compound & symmetry & system & method & ΔEf [eV] \\
\hline
Re7B3 & P63mc & neutral Re vacancy (site 3 of 3), 40-atom cell, Re-rich & DFT-PBE & 2.04 \\